| formula | symmetry | case | theory | remark | result |
|---|---|---|---|---|---|
| tetragonal ScMnPt<sub>2</sub> | #123 | - | LDA | - | electronic DOS in a window of about ±0.2 eV centered on the Fermi energy 0.487 states/eV per atom; average Fermi velocity 3.863 10⁵ m/s; spin polarisation in the vicinity of the Fermi level -85.54 %; maximum site-projected spin moment 3.625 μ_B |
| tetragonal Sc<sub>3</sub>TiPd<sub>4</sub> | #139 | +2% biaxial strain in the (001) plane | rMS-RPBEl | - | electronic DOS in a window of about ±0.2 eV centered on the Fermi energy 0.847 states/eV per atom |
| tetragonal LaFeIrSn<sub>2</sub> | #119 | - | vdW-DF-cx | not the ground state | electronic DOS in a window of about ±0.2 eV centered on the Fermi energy 1.272 states/eV per atom; spin polarisation in the vicinity of the Fermi level -37.06 %; maximum site-projected spin moment 2.338 μ_B |
| RhGe2 | Fm-3m | - | PBEsol | - | electronic DOS in a window of about ±0.2 eV centered on the Fermi energy 0.407 states/eV per atom; average Fermi velocity 7.414 10⁵ m/s; arithmetic mean of the Voigt and Reuss shear moduli 19.62 GPa; E<sub>Hill</sub> 56.26 GPa; C11 164.5 GPa; C12 130.7 GPa |
| tetragonal Ta<sub>5</sub>Cr<sub>4</sub> | #139 | -3% biaxial strain in the (110) plane | WC | - | electronic DOS in a window of about ±0.2 eV centered on the Fermi energy 0.792 states/eV per atom |
| orthorhombic Nb<sub>4</sub>Zn | #69 | - | BLYP | - | electronic DOS in a window of about ±0.2 eV centered on the Fermi energy 0.957 states/eV per atom |
| VCoGe | P4/nmm | - | PBEsol | - | electronic DOS in a window of about ±0.2 eV centered on the Fermi energy 0.405 states/eV per atom; arithmetic mean of the Voigt and Reuss shear moduli 59.56 GPa; E<sub>Hill</sub> 159.9 GPa; C11 270.2 GPa; C12 135.2 GPa; C13 103.3 GPa |
| hexagonal Sn<sub>3</sub>Se<sub>2</sub>Te<sub>4</sub> | #187 | on the lattice of Mo3Se2Te4 | r2SCAN+rVV10 | - | electronic DOS in a window of about ±0.2 eV centered on the Fermi energy 0.575 states/eV per atom |